Calculated properties

## a-InGaZnO4 (low density, 5.24 g/cc), Zn atom (neighbours O at 1.92, 1.92, 1.97 and 2.07 Å; nearest metal Zn at 2.92 Å), no defects, quench #5
HSE06 ΔSCF on r²SCAN geometries results
remark: not checked against measurements; a learned potential made the glass
Zn 2p core-level shift (CLS) from the mean Zn binding energy in the pristine film: -0.26 eV